Calculated properties

Compound	Space group	Case	Functional	Remark	Result
monoclinic hafnium(IV) oxide	-	substitutional Si impurity at the Hf site, neutral, Si relaxed off the site, 1e20 defects/cm³, 300 K, relaxation-time approximation	HSE06 (partly with r2SCAN force constants) + T-matrix and Boltzmann transport	the same calculation in r2SCAN missed its lab check; the host's anharmonic force constants fit less well than usual	frequency below which phonons contribute 50% of κ_L 2.0 THz; MFP below which phonons contribute 50% of the lattice thermal conductivity 35 nm
YRh5 intermetallic	P6/mmm	-	LAK	not checked against measurements; the lattice has imaginary phonons at 295 K in one or more functionals	total Fermi surface area, summed over both spins 42.0 Å⁻²; mean Fermi velocity v_F 4.56 ×10⁵ m/s; Fermi-level DOS per atom 1.14 states/(eV atom)
aluminium (Al)	Fm-3m	O-S pair, with O interstitial and S substituting off-center for Al,, 108-site supercell, 4.99 Å apart, sharing no host neighbours, O beside 4 Al, S beside 5 Al	r2SCAN	-	offset Δr(S) from the lattice site 0.67 angstrom
amorphous InGaZnO4 of low density (5.24 g/cm³)	-	In atom (neighbours O at 2.02, 2.11, 2.14, 2.24 and 2.26 Å; nearest metal Zn at 3.11 Å; 3.12 Å from the defect) at an O vacancy holding two H (charge +1; as two H on metals; the missing O was bonded to 2 Ga and 2 Zn; nearest metals Ga at 1.8 Å, Zn at 2.1 Å, Ga at 2.7 Å, Zn at 3.0 Å and Zn at 3.6 Å)	HSE06 on r2SCAN geometries	a learned potential made the glass; the structure isn't a minimum in HSE06; this method's Ga and In couplings were 30 to 70% too small in two measured radicals; the isotropic part lacks core polarization; this form is never the stable one in HSE06	¹¹⁵In Fermi contact hyperfine coupling -30.2 MHz; smallest-magnitude principal value of the ¹¹⁵In hyperfine tensor -29.3 MHz; middle eigenvalue of the In-115 hyperfine matrix (ordered by magnitude) -30.1 MHz; ¹¹⁵In hyperfine coupling tensor principal component (largest in magnitude) -31.2 MHz
C2H6(a) → C2H5(a) + H(a) on Ti5Si3(0001)-Si/Ti	-	-	RPBE//rev-vdW-DF2	not checked against measurements; the program warned about an electronic state; its magnetic state may differ from rev-vdW-DF2's	ΔE_rxn (species adsorbed separately) -1.34 eV
a 4-layer stack of BN in Ab Bc Ab Bc stacking	-	sites lettered from the bottom, anions in capitals	HSE06 on r2SCAN+rVV10 geometries	not checked against measurements	layer-projected weight of the conduction band minimum (CBM) on layer 1 from the bottom 9 %; layer-projected weight of the conduction band minimum (CBM) on layer 2 from the bottom 46 %; layer-projected weight of the conduction band minimum (CBM) on layer 3 from the bottom 31 %; layer-projected weight of the conduction band minimum (CBM) on layer 4 from the bottom 14 %
isolated neutral Co–Rb atom pair	-	lowest electronic state found, spin-unrestricted	scalar-relativistic LDA	unlike r2SCAN's	net unpaired electron count at an internuclear distance of 0.4 Å 2; net unpaired electron count at an internuclear distance of 1.8 Å 0.00
product complex of the gas-phase abstraction MoH2Cp2 + Cl → MoHCp2 + HCl	-	doublet	PW6B95-D3(BJ)//ωB97X-D3(BJ)	not checked against measurements	H − H(separated reactants) at 298 K -181.7 kJ mol⁻¹
titanium(III) nitride (TiN)	Fm-3m	type-B close-packed step edge with a triangular microfacet on the N-terminated (111) face, unreconstructed, one layer high, from the vicinal (553) surface with terraces 11.2 Å wide, lowest-energy edge termination in PBEsol at midway chemical potentials, whose least coordinated atom is N with 3 neighbours, with 0.67 fewer N atoms per period than the crystal and its terraces would have	PBEsol	such dipoles came out smaller than the few measured ones	step dipole moment per repeat unit (positive when it reduces the work function) 1.547 D
gaseous Al(vinyl)Cl2	-	name: dichloro(vinyl)aluminium	binary-encounter-Bethe (BEB) theory on Hartree-Fock orbitals with an ωB97M-V threshold	not checked against measurements	total ionisation cross section σ_ion for 100 eV electrons 12.7 Å²; total ionisation cross section σ_ion for 200 eV electrons 9.79 Å²; total ionisation cross section σ_ion for 500 eV electrons 5.61 Å²; total ionisation cross section σ_ion for 1000 eV electrons 3.37 Å²
aqueous half-reaction [MoOF(OH)4]²⁻ + H⁺ + e⁻ ⇌ [MoF(OH)5]²⁻	-	-	PBE0-D3(BJ)/SMD//B3LYP-D4 with no outer waters	the same calculation in ωB97M-V/SMD missed its lab check; the method's mean absolute error on like measurements is 0.38 V	E⁰ vs. standard hydrogen electrode -0.39 V
Os2Al3	I4/mmm	stoichiometric crystal	RPBE + transition-state theory with r2SCAN vibrations	the same calculation in r2SCAN missed its lab check on diffusion in compounds; a lower path may exist; uses lower magnetic states in which it wasn't relaxed	activation energy for net-transport (non-tracer) diffusion of Os along the c axis at 300 °C 5.40 eV; log10 of the mass-transport (non-tracer) diffusion coefficient of Os along the c axis in cm²/s at 100 °C -73.2; log10 of the mass-transport (non-tracer) diffusion coefficient of Os along the c axis in cm²/s at 300 °C -48.0; log10 of the mass-transport (non-tracer) diffusion coefficient of Os along the c axis in cm²/s at 400 °C -40.9
Si(nPr)(OMe)3 adsorbed on β-Si3N4(0001) with 6.0 F and 6.0 NH per nm²	-	coverage 0.67 per nm², intact	rev-vdW-DF2//r2SCAN+rVV10	not checked against measurements	energy of adsorption, negative when adsorption is favorable -0.70 eV
gas-phase EI fragmentation pathway Ge(NH2)4 + e⁻ → [Ge(NH2)3]⁺ + NH2 + 2e⁻	-	-	CCSD(T)//ωB97X-D3(BJ)	not checked against measurements	thermodynamic threshold energy at 0 K 9.88 eV
SiCH3/IrSi(011), Si-terminated, axes b < a < c	-	-	rev-vdW-DF2	-	adsorbate net charge from Bader charge analysis 0.82 e; ΔΦ (after minus before adsorption) at one adsorbate per 1.57 nm² -0.33 eV; highest-frequency harmonic mode of the adsorbate 3037 cm-1
titanium monosilicide (TiSi)	Pnma	0.2 at.% excess Ti	r2SCAN + transition-state theory with r2SCAN vibrations	this method missed its lab check on diffusion in compounds; leaves out a mechanism that could be faster; a lower path may exist	E_a of the net-transport (non-tracer) diffusivity of Si along b at 300 °C 1.48 eV; log10 of the mass-transport (non-tracer) diffusion coefficient of Si along the b axis in cm²/s at 100 °C -23.3; log10 of the mass-transport (non-tracer) diffusion coefficient of Si along the b axis in cm²/s at 300 °C -16.3; log10 of the mass-transport (non-tracer) diffusion coefficient of Si along the b axis in cm²/s at 400 °C -14.3; pre-exponential D_0 for net mass transport of Si along [010], non-tracer 0.0006 cm²/s; activation volume for net-transport (non-tracer) diffusion of Si along the b axis 0.46 atomic volumes
CoCl2(AsH3)⁺ → Cl⁺ + CoCl(AsH3) in the gas phase	-	-	ωB97M-V//ωB97X-D3(BJ)	not checked against measurements; a ground state's spin is unsure	dissociation energy at 0 K 7.16 eV
CaPdAl intermetallic	Pbcm	r2SCAN structure, axes c < a < b	r2SCAN + spin-orbit coupling + Boltzmann transport with a constant mean free path	the same calculation in r2SCAN missed its lab check; so anisotropic that a polycrystal's value can lie far from the mean	initial slope dρ_H/dB of the ordinary Hall resistivity for B ∥ a at 295 K (negative if electron-like) 0.366 ×10⁻¹⁰ m³/C; ordinary low-field Hall coefficient R_H for B ∥ b at 295 K (negative for electrons) -7.82 ×10⁻¹⁰ m³/C; 295 K low-field ordinary Hall coefficient (B along c, electrons negative, holes positive) -9.18 ×10⁻¹⁰ m³/C; 295 K ordinary Hall coeff. (low field, avg. over directions, − for electrons, + for holes) -5.54 ×10⁻¹⁰ m³/C
dissociation of adsorbed NH3 to adsorbed NH2 and H on Ru(0001) with 1.9 preadsorbed acetylacetonate ligands per nm²	-	1.59 nm² cell, acac: acetylacetonate	harmonic transition-state theory on RPBE//rev-vdW-DF2	the barrier may be too high, as the path starts above the reactants' lowest state	log10 of the forward rate constant in s⁻¹ at 200 °C -2.5; log10 of the forward rate constant in s⁻¹ at 300 °C 0.4; log10 of the forward rate constant in s⁻¹ at 400 °C 2.5; common logarithm of the rate constant of the back reaction in s⁻¹ per site, at 300 °C and unit coverages 3.6
gas-phase bond fission of Mo(O)H yielding MoO + H	-	-	r2SCAN-D4//ωB97X-D3(BJ)	not checked against measurements	energy required to break the bond at T = 0 K 2.89 eV
Hf0.5Zr0.5O2 in the polar orthorhombic Pca2_1 structure with Ca replacing 3.12% of the cations and O vacancies on 1.56% (compensating) and 1.56% (uncompensated) of the O sites	-	stress-free, one quasi-random Zr16Hf15CaO62 cell, uniform polarization reversal with the polar and spacer layers swapping roles	r2SCAN	not checked against measurements	polarization reversal barrier 51.5 meV per formula unit; E_reversed − E_initial (dopants fixed in place) 21.3 meV per formula unit; switched charge density along c divided by two (P_s) 46.7 μC/cm2
F_O in amorphous In-Ga-Zn-O (In:Ga:Zn = 1:2:1)	-	at an O site originally bonded to Ga at 1.82 Å, Ga at 1.90 Å, In at 2.20 Å, Fermi level at the conduction band minimum, against ½F2 and ½O2	r2SCAN	a learned potential made the glass; not checked against measurements; one site in one model; the ion has left its site, so it's more like an interstitial near a neutral vacancy	formation energy in charge state -1 0.79 eV
gas-phase dissociation PH2(OSiMe3)⁻ → PH(OSiMe3)⁻ + H	-	-	ωB97M-V//ωB97X-D3(BJ)	not checked against measurements; the ion is at best metastable	dissociation energy at 0 K 1.77 eV
transition state of the first step of aqueous silicon–nitrogen bond cleavage by HF in the silicon nitride model compound SiF3–N(SiH3)2	-	3 further explicit waters, etchant at 1 mol/L, associative path; at this point: Si-F forms and 2 H transfers	ωB97M-V/SMD//B3LYP-D4	-	Si–N(leaving group) Wiberg bond index 0.82; q_IAO(central Si) 2.03 e; leaving-nitrogen IAO charge -1.35 e; Wiberg bond index of the forming Si–F bond 0.14
H-terminated GaN(0001)	-	reaction H* + H* → H2(g) (recombinative desorption) at two neighbouring top atoms (Ga-H and Ga-H), H on three top atoms in four, 1.05 nm² cell	r2SCAN+rVV10	not checked against measurements	ΔE_rxn (separated products) 2.41 eV; surface reaction energy excluding product desorption 2.19 eV; ΔE_des of the gaseous product 0.22 eV
hexagonal lanthanum sesquioxide	P-3m1	substitutional Ga impurity at the La site complexed with a La-site vacancy, in the lowest form on its migration path	PBEsol	a rival form or path lies close; not checked against measurements	min eig(P_ij), elastic dipole tensor, q = -3, E_F − E_VBM = 0 (positive for expansion) -7.2 eV; elastic dipole P_mid (intermediate eigenvalue, positive for outward expansion of the crystal), charge -3, E_F = VBM -3.1 eV; most positive principal value of the elastic dipole tensor for charge state -3, Fermi level pinned at the VBM (positive for an expansive defect) 2.9 eV
gas-phase dissociative ionization e⁻ + Sn(iPr)(NMe2)3 → Sn(iPr)(NMe2)2⁺ + NMe2 + 2 e⁻	-	-	ωB97M-V//ωB97X-D3(BJ)	not checked against measurements	thermodynamic threshold energy at 0 K 8.51 eV
unmodified WO3(001) in the monoclinic phase	-	ordered monolayer of the thiol C2H6S (R-SH → RS* + H*, R = ethyl, H* on a surface anion), 3.69 molecules per nm², 2 per cell	BEEF-vdW on rev-vdW-DF2 geometries	not checked against measurements; protons moved, so the layer isn't quite the equation's product	reaction energy per molecule relative to the uncoated surface and gas-phase molecules (negative = favorable) -0.68 eV
W self-diffusion along the Σ19 (116)[1-10] symmetric tilt grain boundary in bcc W	-	-	RPBE	the same calculation in r2SCAN missed its lab check	W vacancy migration energy along [1-10] 1.01 eV; W vacancy migration energy along [33-1] 1.12 eV; self-interstitial migration barrier along [1-10] (W) 1.29 eV
GeH4 on Mo(110) bearing a (2×1) half layer of O at threefold sites	-	coverage 0.89 per nm², intact	r2SCAN+rVV10	at best metastable, as a reacted form is lower in r2SCAN+rVV10	deformation energy of the surface 0.08 eV; adsorbate contribution to the deformation energy 0.13 eV; interaction term of the adsorption energy, with adsorbate and surface in their deformed geometries -0.69 eV; nonlocal dispersion component of E_ads -0.25 eV; change in zero-point vibrational energy on adsorption 0.02 eV; largest harmonic wavenumber of the adsorbed species 2207 cm-1
dissociative electron attachment to gas-phase BH2Br yielding BH2⁻ + Br	-	-	B2GP-PLYP-D3(BJ)//ωB97X-D3(BJ)	not checked against measurements; a ground state's spin is unsure	thermodynamic threshold energy at 0 K 4.32 eV
dissociative electron attachment to gas-phase MoF2Cl4 yielding Cl⁻ and MoF2Cl3	-	-	ωB97M-V//ωB97X-D3(BJ)	not checked against measurements; far from the other functionals	thermodynamic threshold energy at 0 K -2.43 eV